DFT results

Crystal  Space group  Case  Method  Remark  Result
β-Ga₂O₃  C2/m  aluminum atom occupying a gallium lattice site paired with a lithium atom occupying a gallium lattice site, charge -1, spin 1/2, on the Ga site with 4 O at a mean 1.84 Å and the Ga site with 6 O at a mean 2.00 Å, about C1 symmetry, nucleus: Ga with 4 O at 1.83 to 1.86 Å, 4.27 Å from the atom with the most spin  r²SCAN on HSE06 geometries  -  quadrupole coupling eQVzz/h of ⁶⁹Ga 14.9 MHz; net spin on the atom (in its Voronoi cell) -0.001 electrons
wurtzite GaN  -  iron atom occupying a gallium lattice site paired with an indium atom occupying a gallium lattice site, charge 0, spin 5/2, about Cs symmetry, nucleus: Ga with 4 N at 1.94 to 1.96 Å, 3.19 Å from the atom with the most spin, mean of 2 alike  DD-PBE0 on HSE06 geometries  the sign means little, as η is near 1  quadrupole coupling eQVzz/h of ⁶⁹Ga -2.04 MHz